Q: What does DFT-PBEsol give for a (110) slab of Ag3CuAl2 (about 9 Å thick (on the ordered crystal's own axes), with Ir for the outermost Ag) (remark: doubtful)?
A: The density of states within about 0.2 eV of the Fermi level is 0.507 states/eV per atom.

Q: What does DFT (r2SCAN) give for a (110) slab of CaLaZnIn (about 8 Å thick, with Sr for the outermost Ca)?
A: The density of states within about 0.2 eV of the Fermi level is 0.540 states/eV per atom.

Task: estimate the DFT-PBEsol result for the (11-20) surface of Ce2In [P63/mmc] (5.4 Å film) (remark: doubtful).
Answer: density of states within about 0.2 eV of the Fermi level 2.904 states/eV per atom and spin polarisation near the Fermi level 14.95 %

Q: What does vdW-DF2 give for V4Mo5 [C2/m]?
A: The density of states within about 0.2 eV of the Fermi level is 0.640 states/eV per atom.

Task: estimate the SOGGA result for the (001) surface of Ti2W2C3 [C2/m] (15.4 Å film).
Answer: density of states within about 0.2 eV of the Fermi level 0.457 states/eV per atom

Q: What does DFT (r2SCAN) give for the (110) surface of TiRu3RhAl3 [P4mm] (8.5 Å film)?
A: The density of states within about 0.2 eV of the Fermi level is 0.669 states/eV per atom.

Task: estimate the LDA (VWN) result for the (0001) surface of CoPt2Al4 [R-3m] (20.3 Å film) (remark: doubtful: the average over energy may be far from the value at the Fermi level itself, and can even change the other way).
Answer: density of states within about 0.2 eV of the Fermi level 0.174 states/eV per atom

Q: What does DFT (LDA) give for the (001) surface of Fe2Al [I41/amd] (16.7 Å film)?
A: The density of states within about 0.2 eV of the Fermi level is 0.855 states/eV per atom, the spin polarisation near the Fermi level is -48.42 % and the largest spin moment on one atom is 2.280 μB.